compound  space group  system  method  result
RbNa2As  No. 166  -  BEEF-vdW  wavenumber of the lowest-lying optical phonon at the Brillouin zone centre (negative if imaginary) 39.74 cm-1
BS  P-3m1  -  rVV10  computed Eg (direct) 3.113 eV
LiYPdGe  F-43m  -  r²SCAN  direction-averaged hole mass mh (harmonic mean) 0.214 mₑ
BaSrCdB2O6  No. 8  -  HISS  G_Hill 41.30 GPa; VRH Young's modulus 108.3 GPa; highest Γ-point phonon frequency of the simulation cell 1305 cm-1; mixing enthalpy with respect to C2/m Ba2CdB2O6 and C2/m Sr2CdB2O6 9.285 meV atom⁻¹; Poisson's ratio (Voigt–Reuss–Hill average) 0.312; longitudinal sound velocity vl (polycrystalline) 5.326 km s⁻¹
TaCu2Al3  No. 123  on the lattice of TaCu2Zn3  PBEsol  intrinsic resistivity at 300 K 20.9 μΩ cm
Na2NiSnTe4  No. 82  -  HISS+SOC  effective mass of electrons 0.50 mₑ
MgPtIn  F-43m  -  SOGGA  bulk elastic modulus 96 GPa
RhAl3  Pmmn  -  PET-OMat-S (machine-learned potential)  θD from elastic constants 363.9 K
ordered W0.5Mo0.5Si  No. 11  -  PBEsol  bulk elastic modulus 241 GPa
LaYBi2O4Se2  No. 38  -  r²SCAN  static dielectric constant 46.9
Co3Cu  I4/mmm  -  MACE-MPA-0 (machine-learned potential)  volume per atom 11.2 A^3/atom
SrCu3Zn2  P6/mmm  -  SevenNet-0 (machine-learned potential)  volume per atom 17.4 A^3/atom